Computed values

We ran HSE06-D3(BJ) on r2SCAN+rVV10 geometries on a parallel bilayer of CdI2-type ZnBr2 on GaSe in AbbA CaB stacking (atomic planes listed from the bottom, A/B/C for anions, layers strained to share one in-plane unit cell) (remark: not checked against measurements; sensitive to the layer spacing, which this method didn't relax) and found that its stacking energy relative to AbbA BcA is 0.62 meV per unit cell.
We ran r2SCAN+rVV10 on a bilayer of HfSSe (S-Hf-Se from the bottom) on GaSe with its upper layer shifted 1/6 of the cell's long diagonal from AbbA AbC stacking (letters read from the bottom, capitals for anions, all layers strained to one lattice, AbbA BcA stacking at 1/3) (remark: not checked against measurements) and found that its stacking energy relative to AbbA BcA is 43.19 meV per unit cell, its interlayer distance between facing atomic planes is 3.505 Å and its electrostatic potential of the top vacuum region relative to the bottom one is -130.9 mV.